Simulation summary

According to SevenNet-l3i5 (machine-learned potential), a neutral In-on-Al antisite (site 1 of 2) in InGa3Al2As6 [P3m1] (36-atom cell, from the pure elements) has a defect formation enthalpy ΔHf of 0.57 eV.
According to PBEsol+D3(BJ), neutral antisite S on the Ga sublattice (site 3 of 4) in ordered GaTe0.25Se0.5S0.25 [P3m1] (32-atom host supercell, chemical potentials taken from the elemental phases) (remark: doubtful: it includes the strain energy of another functional's geometry) has a defect formation enthalpy ΔHf of 1.82 eV.
At the PET-OMat-S (machine-learned potential) level, a neutral vacant Cu site in Al3Cu [P-3m1] (36-atom supercell, Cu-rich conditions) shows a defect formation enthalpy ΔHf of 0.58 eV.
At the r2SCAN level, a neutral W vacancy (site 1 of 3) in NbW3S2Se6 [P1] (24-atom cell, from the pure elements) (remark: doubtful: it includes the strain energy of another functional's geometry) shows a defect formation enthalpy ΔHf of 4.84 eV.
According to PBE, a neutral vacant N site (next to 3 Si) in ordered Ge1.5Si1.5N4 [R3] (28-atom host supercell, chemical potentials taken from the elemental phases) (remark: doubtful: it includes the strain energy of another functional's geometry) has a defect formation enthalpy ΔHf of 5.10 eV.
According to LAK, a neutral vacant O site (next to 1 Ta and 2 W) in WTaO4 [Cmmm] (24-atom host supercell, chemical potentials taken from the elemental phases) (remark: doubtful: it includes the strain energy of another functional's geometry) has a defect formation enthalpy ΔHf of 4.12 eV.
According to PBEsol, a neutral Si vacancy (site 2 of 3) in SiC [C2] (30-atom cell, C-rich) has a defect formation enthalpy ΔHf of 0.28 eV.
According to MACE-MPA-0 (machine-learned potential), a neutral vacant P site in marcasite ruthenium diphosphide (24-atom supercell, Ru-rich conditions) has a defect formation enthalpy ΔHf of 2.19 eV.
At the PET-MAD-S 1.6 (machine-learned potential) level, a neutral vacant C site (next to 6 Ta) in Ta2ZrC3 [P-3m1] (24-atom host supercell, chemical potentials taken from the elemental phases) shows a defect formation enthalpy ΔHf of 0.96 eV.
At the PBE level, neutral interstitial O in alpha-gallium sesquioxide (40-atom supercell, Ga-rich conditions) shows a defect formation enthalpy ΔHf of 5.95 eV.
At the r2SCAN level, a neutral vacant Ga site (site 1 of 2) in ordered Ga0.4Al0.6P [Cm] (30-atom host supercell, chemical potentials taken from the elemental phases) shows a defect formation enthalpy ΔHf of 4.91 eV.
At the PBE level, neutral antisite Si on the Ge sublattice (site 4 of 10) in ordered Ge0.625Si0.375 [Cm] (32-atom supercell, Ge-rich conditions) shows a defect formation enthalpy ΔHf of -0.10 eV.
According to PBE, a neutral vacant In site (site 1 of 3) in Al2GaIn3N6 [Cm] (36-atom host supercell, chemical potentials taken from the elemental phases) has a defect formation enthalpy ΔHf of 5.88 eV.
According to r²SCAN+D3(BJ), neutral Cu in an interstitial position in trigonal tellurium [P3221] (27-atom host supercell, chemical potentials taken from the elemental phases) (remark: doubtful: it includes the strain energy of another functional's geometry) has a defect formation enthalpy ΔHf of 1.08 eV.
At the SevenNet-0 (machine-learned potential) level, a neutral V-on-Zr antisite in C15 ZrV2 [Fd-3m] (24-atom cell, V-rich) shows a defect formation enthalpy ΔHf of 0.55 eV.
According to LDA, neutral H in an interstitial position in GeC7 [P-43m] (64-atom supercell, Ge-rich conditions) (remark: doubtful: it includes the strain energy of another functional's geometry) has a defect formation enthalpy ΔHf of 1.79 eV.
According to LDA, neutral antisite Pb on the Sn sublattice in TiSnPb2O6 [P4mm] (40-atom host supercell, chemical potentials taken from the elemental phases) (remark: doubtful: it includes the strain energy of another functional's geometry) has a defect formation enthalpy ΔHf of 2.26 eV.
At the PET-MAD-S 1.6+D3(BJ) (machine-learned potential) level, a neutral vacant Te site (next to 3 Sb) in BiSbTe3 [R3m] (35-atom host supercell, chemical potentials taken from the elemental phases) shows a defect formation enthalpy ΔHf of 1.63 eV.
At the PBEsol level, a neutral vacant O site (site 2 of 2) in ordered Hf0.5Zr0.5O2 [P-4m2] ((001) biaxial strain ε = -0.75%, 24-atom cell, relative to the pure elements) (remark: doubtful: it includes the strain energy of another functional's geometry) shows a defect formation enthalpy ΔHf of 6.17 eV.
At the MACE-MPA-0 (machine-learned potential) level, neutral antisite B on the Ni sublattice in NiLaBN [P4/nmm] (32-atom host supercell, chemical potentials taken from the elemental phases) shows a defect formation enthalpy ΔHf of 1.43 eV.
According to optB86b-vdW, a neutral Ca interstitial in SrCaSi [Pnma] (24-atom cell, from the pure elements) (remark: doubtful: it includes the strain energy of another functional's geometry) has a defect formation enthalpy ΔHf of 2.68 eV.
At the PBE level, a neutral vacant In site (6-fold site) in In3Ni2 [P-3m1] (30-atom supercell, Ni-rich conditions) (remark: doubtful: it includes the strain energy of another functional's geometry) shows a defect formation enthalpy ΔHf of 1.49 eV.
At the PET-MAD-S 1.6 (machine-learned potential) level, a neutral vacant Si site (site 3 of 3) in ordered Sn0.125Si0.375Ge0.5 [P3m1] (32-atom host supercell, chemical potentials taken from the elemental phases) shows a defect formation enthalpy ΔHf of 3.01 eV.
According to PBEsol, a neutral As interstitial in Ga3AlAs4 [Amm2] (32-atom cell, from the pure elements) has a defect formation enthalpy ΔHf of 3.16 eV.